Computed values

the study of adsorption in HSE06+D4 (starting from r2SCAN's structures) gives the (11-22) surface of Zr5Sn3S (P63/mcm) an adsorption energy ΔE_H calculated with HSE06+D4 of -1.31 eV.

the study of adsorption in HSE06+D4 (starting from r2SCAN's structures) predicts that the (100) facet of As2Ca4S (I-42d, #122) (remark: at this coverage) has an adsorption energy ΔE_H calculated with HSE06+D4 of 0.52 eV.

the study of adsorption in HSE06+D4 (starting from r2SCAN's structures) gives the (130) facet of Hf3NZn (Cmcm, #63) an adsorption energy ΔE_H calculated with HSE06+D4 of -1.39 eV.

the study of adsorption in HSE06+D4 (starting from r2SCAN's structures) predicts that the (0001) facet of MAX-phase CGaV2 has an adsorption energy ΔE_H calculated with HSE06+D4 of -1.27 eV, an adsorption energy ΔE_Cl calculated with HSE06+D4 of -3.03 eV and a HSE06-D4 adsorption energy of H relative to that of Cl of 1.76 eV.